First-principles data

Formula  Space group  Case  expt.  Functional  Result
Ga2PN  P-4m2, #115  -  -  DFT (PBE)  lattice constant a 3.568 Å; lattice constant c 5.019 Å; density 4.794 g/cm³; mean distance to the nearest neighbour 2.128 Å
alpha-cristobalite SiO2  P41212  -1% uniaxial strain along [001]  unstrained SiO2 (low cristobalite, P41212): density = 2.3 g/cm³ (296 K); unstrained SiO2 (α-cristobalite, P41212): a = 4.972, c = 6.922 Å  DFT (PBEsol)  lattice constant a 5.039 Å; lattice constant c 6.967 Å; density 2.256 g/cm³; mean distance to the nearest neighbour 1.620 Å; shortest distance from O to its first shell of neighbours 1.620 Å; longest distance from O to its first shell of neighbours 1.620 Å
ScGaAl2N4  Cm, #8  P = 5 GPa  -  DFT (PBE)  lattice constant a 11.74 Å; lattice constant b 3.215 Å; lattice constant c 5.569 Å; density 4.031 g/cm³; mean distance to the nearest neighbour 1.917 Å; shortest distance from Al to its first shell of neighbours 1.872 Å
La2AgZnSb4  P-4m2, #115  -3% biaxial strain parallel to (001)  -  DFT (r2SCAN)  lattice constant a 4.305 Å; lattice constant c 11.19 Å; density 7.514 g/cm³; mean distance to the nearest neighbour 2.991 Å; shortest distance from La to its first shell of neighbours 3.282 Å; longest distance from La to its first shell of neighbours 3.732 Å
MgPbBi2  P4/mmm, #123  -  -  DFT (PBEsol)  lattice constant a 4.023 Å; lattice constant c 6.969 Å; density 9.560 g/cm³; mean distance to the nearest neighbour 3.266 Å; shortest distance from Pb to its first shell of neighbours 3.414 Å; longest distance from Pb to its first shell of neighbours 3.484 Å
Pb5C4Ge  R3m, #160  P = 1 GPa  -  DFT (PBEsol)  lattice constant a 3.808 Å; lattice constant c 48.88 Å; density 9.388 g/cm³; mean distance to the nearest neighbour 2.323 Å; shortest distance from Pb to its first shell of neighbours 2.254 Å; longest distance from Pb to its first shell of neighbours 2.324 Å
TiTa2W3  P2/m, #10  +2.4% biaxial strain parallel to (100)  -  DFT (r2SCAN)  lattice constant a 2.734 Å; lattice constant b 4.628 Å; lattice constant c 8.085 Å; density 15.61 g/cm³; mean distance to the nearest neighbour 2.734 Å; shortest distance from W to its first shell of neighbours 2.734 Å
ordered Sn0.25Ge0.75O2  Cmmm, #65  +1.2% [010] uniaxial strain  -  DFT (PBEsol)  lattice constant a 6.358 Å; lattice constant b 6.506 Å; lattice constant c 5.930 Å; density 6.291 g/cm³; mean distance to the nearest neighbour 1.912 Å; shortest distance from Ge to its first shell of neighbours 1.882 Å
TiWO5  Amm2  +2.4% biaxial strain in the (001) plane  -  DFT (r2SCAN)  lattice constant a 3.852 Å; lattice constant b 3.894 Å; lattice constant c 12.54 Å; density 5.502 g/cm³; mean distance to the nearest neighbour 1.906 Å; shortest distance from O to its first shell of neighbours 1.809 Å
WNb3S7Se  P3m1, #156  -  -  PBE+D3(BJ)  lattice constant a 3.276 Å; lattice constant c 24.13 Å; density 5.672 g/cm³; mean distance to the nearest neighbour 2.460 Å; shortest distance from S to its first shell of neighbours 2.432 Å; longest distance from S to its first shell of neighbours 2.462 Å
Na2Ta2O3S3  R3, #146  -  -  DFT (PBE)  lattice constant a 6.077 Å; lattice constant c 15.72 Å; density 5.472 g/cm³; mean distance to the nearest neighbour 2.205 Å
GeSSe  -  nanosheet  -  DFT (PBE)  lattice constant a 3.540 Å; mean distance to the nearest neighbour 2.495 Å; height between the outermost atoms 2.909 Å
Zn5SSe3Te  Imm2, #44  -1.5% biaxial strain parallel to (001)  -  DFT (PBEsol)  lattice constant a 3.958 Å; lattice constant b 3.959 Å; lattice constant c 28.72 Å; density 5.338 g/cm³; mean distance to the nearest neighbour 2.425 Å; shortest distance from Se to its first shell of neighbours 2.435 Å
ordered Zr0.25Ti0.75O2  C222, #21  +1.5% biaxial strain parallel to (010)  -  DFT (PBE)  lattice constant a 5.525 Å; lattice constant b 9.827 Å; lattice constant c 5.533 Å; density 4.011 g/cm³; mean distance to the nearest neighbour 1.975 Å; shortest distance from Zr to its first shell of neighbours 2.080 Å
MnPTe3  R-3  -  -  rev-vdW-DF2  lattice constant a 6.888 Å; lattice constant c 17.94 Å; density 6.334 g/cm³; mean distance to the nearest neighbour 2.523 Å
beta-Pb3P2O8  -  +2% biaxial strain parallel to (11-20)  unstrained Pb3P2O8 (low-temperature monoclinic, C2/c): density = 7.43 g/cm³ (single crystal, X-ray density)  rev-vdW-DF2  lattice constant a 5.550 Å; lattice constant c 20.66 Å; density 7.484 g/cm³; mean distance to the nearest neighbour 1.764 Å; shortest distance from Pb to its first shell of neighbours 2.386 Å; longest distance from Pb to its first shell of neighbours 2.625 Å
ordered As2S1.5Se1.5  -  nanosheet  -  DFT (PBE)  lattice constant a 3.685 Å; lattice constant b 9.502 Å; mean distance to the nearest neighbour 2.423 Å; height between the outermost atoms 5.752 Å; shortest distance from S to its first shell of neighbours 2.266 Å; longest distance from S to its first shell of neighbours 2.547 Å
rock-salt germanium(II) selenide  -  P = 2 GPa  GeSe (high-temperature cubic B1, Fm-3m) at ambient pressure: a = 5.73 Å; GeSe (orthorhombic, Pnma) at ambient pressure: density = 5.6 g/cm³ (298 K)  DFT (PBEsol)  lattice constant a 5.502 Å; density 6.045 g/cm³; mean distance to the nearest neighbour 2.751 Å; shortest distance from Ge to its first shell of neighbours 2.751 Å; longest distance from Ge to its first shell of neighbours 2.751 Å; change in volume -2.736 %
Y2ScNbO7  Cm, #8  +2.4% biaxial strain parallel to (010)  -  DFT (PBE)  lattice constant a 6.993 Å; lattice constant b 9.291 Å; lattice constant c 5.630 Å; density 3.950 g/cm³; mean distance to the nearest neighbour 1.985 Å; shortest distance from O to its first shell of neighbours 1.834 Å
LiNi6Al6  P6/mmm, #191  -  -  DFT (PBE)  lattice constant a 4.917 Å; lattice constant c 8.116 Å
Cd2Zn6SeS5Te2  Cmm2, #35  +2% biaxial strain parallel to (001)  -  DFT (PBE)  lattice constant a 8.329 Å; lattice constant b 8.354 Å; lattice constant c 11.31 Å; density 4.692 g/cm³; mean distance to the nearest neighbour 2.470 Å; shortest distance from Cd to its first shell of neighbours 2.576 Å
NbSn2S3Se3  P3m1, #156  -4.5% biaxial strain parallel to (0001)  -  PBE+D3(BJ)  lattice constant a 3.460 Å; lattice constant c 18.19 Å; density 5.842 g/cm³; mean distance to the nearest neighbour 2.565 Å; shortest distance from Sn to its first shell of neighbours 2.530 Å; longest distance from Sn to its first shell of neighbours 2.629 Å
In6AlAs4Sb3  R3m, #160  +2% biaxial strain parallel to (0001)  -  DFT (PBE)  lattice constant a 4.563 Å; lattice constant c 75.84 Å; density 5.030 g/cm³; mean distance to the nearest neighbour 2.710 Å; shortest distance from As to its first shell of neighbours 2.675 Å; longest distance from As to its first shell of neighbours 2.755 Å
Cd3Mg4S4Se3  R3m, #160  -1.2% biaxial strain parallel to (11-20)  -  DFT (PBEsol)  lattice constant a 4.112 Å; lattice constant c 69.92 Å; density 3.845 g/cm³; mean distance to the nearest neighbour 2.481 Å; shortest distance from Se to its first shell of neighbours 2.533 Å; longest distance from Se to its first shell of neighbours 2.624 Å